DFT results

| compound | symmetry | system | functional | result |
|---|---|---|---|---|
| BaCuSn2 | Cmcm | - | PBEsol with spin–orbit coupling | phonon energy below which half of the resistivity at 77 K lies 7.7 meV |
| Ca3Mg2Cu2Sb4 | P-3m1 | - | r2SCAN+rVV10 and r2SCAN | electron Frohlich coupling 0.547; electron polaron binding 13 meV; electron polaron mass 0.39 m_e; hole Frohlich coupling 0.381; hole polaron binding 8.8 meV; hole polaron mass 0.22 m_e |
| NiV3O8 | P1 | - | r2SCAN+U and HSE06 | strongest infrared line 437 cm-1; strongest infrared line's intensity 1853 km/mol; total infrared intensity 18227 km/mol; highest polar longitudinal frequency 1049 cm-1 |
| NiVF6 | P-1 | - | r2SCAN+U | rms displacement at 298 K (Ni, a) 0.084 Å; rms displacement at 298 K (Ni, b) 0.086 Å; rms displacement at 298 K (Ni, c) 0.082 Å; rms displacement at 298 K (V, a) 0.078 Å; rms displacement at 298 K (V, b) 0.080 Å; rms displacement at 298 K (V, c) 0.076 Å |
| Pb3Mg3(TeO6)(PO4)2 | P321 | - | r2SCAN | energy of formation -2.19 eV per atom |
| Ba3Fe2Ge4O14 | C2 | - | r2SCAN+U and HSE06 | largest longitudinal e 1.10 C/m²; largest longitudinal d 28.9 pC/N; largest shear d 42.2 pC/N; size of hydrostatic d 6.3 pC/N; largest longitudinal g 182 mV m/N; largest thickness coupling k2 9.0 % |
| Cu2BeSnS4 | I-42m | - | r2SCAN | band edge's slope at 300 K (valence edge at a fixed lattice) -0.03 meV/K; band edge's zero point shift (valence edge at a fixed lattice) 13 meV; band edge's shift at 300 K (valence edge at a fixed lattice) 2 meV |
| Ba3Al2S6 | C2/c | electrons | r2SCAN with spin–orbit coupling | Seebeck coefficient at 600 K (doping 1e+18 per cm³) -685 μV/K; Seebeck coefficient at 600 K (doping 1e+19 per cm³) -487 μV/K; Seebeck coefficient at 600 K (doping 1e+20 per cm³) -290 μV/K; Seebeck coefficient at 600 K (doping 1e+21 per cm³) -109 μV/K |